{"compound": "C2H4 on a (2×2)-O overlayer at hcp hollows on Ru(0001), θ_O = 1/4 ML", "system": "adsorbed as the whole molecule, 0.99 per square nanometre", "method": "RPBE", "shortest C-Ru bond length between adsorbate and surface [Å]": 2.33}
{"compound": "RuCp2 adsorbed on bare RuO2(110)", "system": "adsorbed as the whole molecule, 0.85 per square nanometre", "method": "r²SCAN+rVV10", "remark": "the slab's magnetism is unchecked; the slab's magnetism is probably much exaggerated", "shortest C-Ru bond length between adsorbate and surface [Å]": 2.67, "largest C-C bond length change, adsorbed minus free molecule [Å]": 0.024, "largest Δr(Ru–C) upon adsorption [Å]": 0.013}
{"compound": "CH2CCCCH2 on Ru/Si-terminated RuSi(110) (CsCl prototype)", "method": "rev-vdW-DF2", "minimum adsorbate–surface C–Ru distance [Å]": 1.98, "minimum adsorbate–surface C–Si distance [Å]": 1.94, "r(C–H) within the adsorbate [Å]": 1.09, "longest carbon-carbon bond length in the adsorbate [Å]": 1.43}
{"compound": "CH3 adsorbate on a clean RuAl(110) substrate", "system": "adsorbed as the whole molecule, 1.00 per square nanometre", "method": "rev-vdW-DF2", "shortest C-Ru bond length between adsorbate and surface [Å]": 2.29}